Simulation summary

formula; symmetry; case; functional; remark; result
rhombohedral W₄VSe₁₀; R3m, #160; T = 600 K; r2SCAN+rVV10; -; "frequency below which heat is carried in 100 nm grains (50%) 76 cm-1; frequency below which heat is carried in 100 nm grains (90%) 121 cm-1"
CrTa3(PO4)6; R3; -; hybrid DFT (HSE06); -; "electronic permittivity 2.96; refractive index 1.72; birefringence 0.025; reflectance below the gap 0.070; electronic polarisability 44.7 Å³ per formula unit"
SiBiP; P3m1; -; r2SCAN+rVV10; "has imaginary modes; without LO-TO splitting"; highest zone-center phonon 488 cm⁻¹
monoclinic MoInSr₂O₆; P2₁/c, #14; -; hybrid DFT (HSE06); -; "electronic permittivity 4.44; refractive index 2.11; birefringence 0.014; reflectance below the gap 0.127; electronic polarisability 16.9 Å³ per formula unit"
tetragonal magnesium tin nitride; I4̄2d, #122; hole transport; HSE06 with spin–orbit coupling; -; "highest power factor over relaxation time (300 K) 26 ×10¹⁰ W/(m K² s); highest power factor over relaxation time (600 K) 64 ×10¹⁰ W/(m K² s); highest power factor over relaxation time (900 K) 93 ×10¹⁰ W/(m K² s)"
orthorhombic In₄S₃; Pnnm, #58; -; r2SCAN+rVV10; -; "vibrational free energy (50 K) 26 meV/atom; vibrational free energy (100 K) 20 meV/atom; vibrational free energy (200 K) -6 meV/atom; vibrational free energy (298 K) -42 meV/atom; vibrational free energy (600 K) -196 meV/atom; vibrational free energy (1000 K) -460 meV/atom"
monoclinic ordered RuSe₀.₅S₁.₅; P2₁, #4; Se 3d core level, reference: 2H-NbSe2, in space group 194; DFT (r2SCAN); -; "binding energy from the valence band top 54.20 eV; binding energy shift 1.10 eV; initial state part of the shift 0.90 eV; screening part of the shift 0.20 eV"
stannite-type InZn₂CuS₄; -; hole transport; HSE06 with spin–orbit coupling; -; "Seebeck coefficient at 300 K (doping 1e+18 per cm³) 574 μV/K; Seebeck coefficient at 300 K (doping 1e+19 per cm³) 378 μV/K; Seebeck coefficient at 300 K (doping 1e+20 per cm³) 197 μV/K; Seebeck coefficient at 300 K (doping 1e+21 per cm³) 77 μV/K"